First-principles data

At the WC level, the ruthenium nickel silicide RuNiSi$_{4}$ [R$\bar{3}$m] (9 GPa) shows a theoretical E$_{g}$ of 0.0 eV. According to PBEsol, Pd2RuNiGe2 [P-6m2] has a theoretical E$_{g}$ of 0.0 eV. According to HSE06, C1 Ca1 F1 K1 O3 [P$\bar{6}$m2] has a theoretical E$_{g}$ of 6.1 eV. According to r2SCAN, the scandium gallium aluminum sulfide ScGa$_{2}$AlS$_{6}$ [R3] has a theoretical E$_{g}$ of 1.4 eV. According to PBEsol, the lanthanum cobalt hafnium oxide La$_{2}$CoHfO$_{6}$ [Fm$\bar{3}$m] (remark: not the ground state) has a theoretical E$_{g}$ of 0.0 eV. At the HSE06 level, the lanthanum vanadium selenide LaVSe$_{4}$ [P$\bar{6}$m2] shows a theoretical E$_{g}$ of 0.0 eV. At the r2SCAN level, Br1 Cu2 N2 Ta1 [P$\bar{6}$m2] shows a theoretical E$_{g}$ of 0.0 eV. At the r2SCAN level, aluminum niobate [P$\bar{4}$m2] shows a theoretical E$_{g}$ of 2.6 eV.